Nb4FeRu5 (C2/m, monoclinic) by r²SCAN => normalized volume derivative of the magnetic moment, (V/M)(dM/dV) 2.39, K 235 GPa
CeCo9Ge4 (I4/mcm, tetragonal) by r²SCAN => normalized volume derivative of the magnetic moment, (V/M)(dM/dV) 1.26, K 155 GPa
HfTi2Pd2 (I4/mmm, tetragonal) by r²SCAN => normalized volume derivative of the magnetic moment, (V/M)(dM/dV) 8.21, K 148 GPa
BaSr2As (R3m, rhombohedral) by r²SCAN+rVV10 => normalized volume derivative of the magnetic moment, (V/M)(dM/dV) -0.08, K 14.6 GPa
Ti6Co16Si7 (Fm-3m, cubic) by r²SCAN => normalized volume derivative of the magnetic moment, (V/M)(dM/dV) 3.00, K 196 GPa
Ti6PdAu (Pm-3) by r²SCAN => normalized volume derivative of the magnetic moment, (V/M)(dM/dV) 3.72, K 141 GPa
Ba8ZnIn2 (C2/m, monoclinic) by r²SCAN => normalized volume derivative of the magnetic moment, (V/M)(dM/dV) 2.31, K 13.2 GPa
CaCo2SiP (I4mm, tetragonal) by r²SCAN => normalized volume derivative of the magnetic moment, (V/M)(dM/dV) 5.06, K 110 GPa
MnPd2Cu (Fm-3m, cubic) by r²SCAN => normalized volume derivative of the magnetic moment, (V/M)(dM/dV) 0.17, K 155 GPa
Ti3Cu4Al2 (P-3m1, trigonal) by r²SCAN => normalized volume derivative of the magnetic moment, (V/M)(dM/dV) 0.61, K 139 GPa
Ba3LaO4 (Pmn21) by r²SCAN => normalized volume derivative of the magnetic moment, (V/M)(dM/dV) -0.55, K 52.4 GPa
Sc5C (R-3m) by r²SCAN => normalized volume derivative of the magnetic moment, (V/M)(dM/dV) 0.65, K 67.4 GPa
Sr3TaO6 (C2/m, monoclinic) by r²SCAN => normalized volume derivative of the magnetic moment, (V/M)(dM/dV) 0.28, K 101 GPa
CaRh2Cu4 (I4/mmm) by r²SCAN => normalized volume derivative of the magnetic moment, (V/M)(dM/dV) 1.70, K 138 GPa
Ni3Pt4Ga2 (C2/m, monoclinic) by r²SCAN => normalized volume derivative of the magnetic moment, (V/M)(dM/dV) 3.48, K 213 GPa
Zr3MnN (Cmcm) by r²SCAN => normalized volume derivative of the magnetic moment, (V/M)(dM/dV) 0.78, K 119 GPa